Ag2CdSiS3Se in Cm, #8, (0 1 0) surface, 15.7 Å thick; r2SCAN meta-GGA; calculated smallest valence-to-conduction band gap at the same k-point 1.667 eV
alpha-cobalt in P63/mmc, #194; DFT (PBEsol); calculated bandgap energy 0.00 eV [experiment: band gap = 0 eV (a metal, no gap)]